DFT results

- monoclinic Br3 Cd2 F1 (space group C2/m): r2SCAN+rVV10 in-plane effective electron mass m*e,∥ 0.36 m0, electron effective mass for density of states calculations 0.36 m0, CB effective density of states at 300 K 5.3e+18 cm⁻³, energy separation to the next conduction band 1.08 eV, effective hole mass 1.3 m0, in-plane hole effective mass 0.92 m0